DFT results

monoclinic Cd2 Ge3 O8 (No. 12), +2.4% [100] uniaxial strain; DFT-r2SCAN; m_e* 0.25 mₑ
HgZnO2 (R-3m), -2.4% biaxial strain in the (10-10) plane, other dimensions held; DFT-HSE06; m_e* 0.39 mₑ
beta-silicon nitride, -0.8% [0001] uniaxial strain; GFN1-xTB (tight binding); m_e* 1.23 mₑ; vs expt.: Si3N4 (amorphous): electron mass = 0.5 m_e (film, approximate value)
C6H11NSe5 (P1), at 8 GPa; r2SCAN+D3(BJ)-ATM; m_e* 1.07 mₑ